DFT results

| compound | system | method | remark | adsorbed-product state energy with respect to the isolated reactants [eV] |
|---|---|---|---|---|
| amorphous TiO2 with 4.1 OH per nm² | reaction [C2H3O2]* + MoO2Cl2 → Cl* + [C2H3O2]MoO2Cl* at a full inhibitor layer of acetic acid (bound by AcOH + OH* → C2H3O2* + H2O; 4.1 per nm²), less one molecule per cell,, 1.46 nm² cell | rev-vdW-DF2//r2SCAN+rVV10 | not checked against measurements; one patch of a glass that a learned potential made | -0.45 |